Simulation summary

ZrNa₂F₆ [P4₂/mnm, tetragonal] / PBE / theoretical density 2.99 g cm⁻³ / signed distance to the hull of all other phases (positive above) -17 meV per atom / cohesive energy 5.08 eV per atom
FeCo2Pt [P4/mmm] / PBE / theoretical density 12.24 g cm⁻³ / signed distance to the hull of all other phases (positive above) 20 meV per atom / cohesive energy 5.22 eV per atom / DOS at the Fermi level 0.93 per eV per atom
FeCoF₆ [P2/m, monoclinic] / r2SCAN+U / theoretical density 3.39 g cm⁻³ / signed distance to the hull of all other phases (positive above) 19 meV per atom
PtI3Cl [Cc] / r2SCAN / theoretical density 5.49 g cm⁻³ / signed distance to the hull of all other phases (positive above) 20 meV per atom / cohesive energy 2.43 eV per atom
Cs₂SbBr₅ [I4mm, tetragonal] / r2SCAN+rVV10 / theoretical density 4.18 g cm⁻³ / signed distance to the hull of all other phases (positive above) 27 meV per atom / cohesive energy 2.88 eV per atom
NaV2F6 [Pmn21] / r2SCAN+U / theoretical density 3.46 g cm⁻³
NbBr₂Cl₂ [P1̄, triclinic] / r2SCAN+D4 / theoretical density 3.82 g cm⁻³ / signed distance to the hull of all other phases (positive above) 59 meV per atom
Sn₄IrMg [I4/mcm, tetragonal] / r2SCAN / theoretical density 8.56 g cm⁻³ / signed distance to the hull of all other phases (positive above) 88 meV per atom / cohesive energy 3.79 eV per atom / DOS at the Fermi level 0.45 per eV per atom
Ti₂O₃ [Immm, orthorhombic] / PBEsol / theoretical density 4.65 g cm⁻³ / DOS at the Fermi level 0.46 per eV per atom; vs measured: Ti2O3 (hexagonal, R-3c): density 4.6 g/cm³ (theoretical density)
MnRbIO₆ [P312, trigonal] / r2SCAN / theoretical density 4.29 g cm⁻³ / signed distance to the hull of all other phases (positive above) -9 meV per atom / cohesive energy 3.72 eV per atom
TiTe₂ [P3̄m1, trigonal] / r2SCAN+D4 / theoretical density 5.94 g cm⁻³ / signed distance to the hull of all other phases (positive above) -30 meV per atom / DOS at the Fermi level 0.41 per eV per atom; vs measured: TiTe2 (hexagonal, P-3m1): density 6.34 g/cm³
Hf2FeCo2Si [Cmcm] / r2SCAN / theoretical density 11.25 g cm⁻³ / cohesive energy 5.75 eV per atom / DOS at the Fermi level 0.489 per eV per atom